Calculated properties

[r²SCAN with HSE06 band edges] ordered Mg0.5Cd0.5O [Cm], point defect V(Cd), 2a site, fractional coordinates 0.51, 0, 0.51, growth limit where the defect forms most readily: formation energy with Fermi level at valence band top (charge +2) = 3.43 eV, formation energy with Fermi level at valence band top (charge -1) = 5.16 eV, formation energy with Fermi level at valence band top (charge -2) = 7.17 eV
[r²SCAN+rVV10 with HSE06 band edges] CdSnSbP [Cc], point defect Al(Sn), optimal growth conditions for forming the defect: formation energy with Fermi level at valence band top (charge 0) = 0.97 eV, formation energy with Fermi level at valence band top (charge -1) = 0.99 eV
[r²SCAN with HSE06 band edges] MgAs4 [P41212], Se on As's site, site 8b at 0.02 0.9 0.13, in the growth that favours it most: formation energy with Fermi level at valence band top (charge +1) = 0.63 eV, formation energy with Fermi level at valence band top (charge 0) = 1.65 eV, formation energy with Fermi level at valence band top (charge -1) = 3.01 eV
[r²SCAN+rVV10 with HSE06 band edges] InSiTe3 [P-31m], point defect Se(Te), optimal growth conditions for forming the defect: formation energy with Fermi level at valence band top (charge 0) = 0.08 eV